Simulation summary

- zinc-blende GaP (F-43m), vacancy of Ga next to a vacancy of P, charge -1, spin 1/2, about Cs symmetry, nucleus: Ga with 3 P at 2.31 to 2.32 Å, 4.21 Å from the atom with the most spin: PBEsol on HSE06 geometries (remark: this charge is never the stable one; the isotropic part lacks core polarization) isotropic ⁶⁹Ga hyperfine coupling a 48.7 MHz, axial ⁶⁹Ga hyperfine coupling b (A∥ = a + 2b) 27.2 MHz